ordered CuTa₀.₅Nb₀.₅O₃ (space group C2/m, monoclinic) by r2SCAN -> theoretical band gap Eg 1.46 eV
AgAuCaMg (space group F4̄3m, cubic) by PBEsol -> second-order elastic constant C44 17.82 GPa, direction-averaged Drude plasma frequency 6.558 eV, direction-averaged resistivity scaling figure of merit (ρ0λ) 10.32 10⁻¹⁶ Ω m², Poisson's ratio (Voigt–Reuss–Hill average) 0.381, polycrystalline longitudinal sound velocity 3.342 km s⁻¹, speed of sound (shear waves, polycrystal) 1.466 km s⁻¹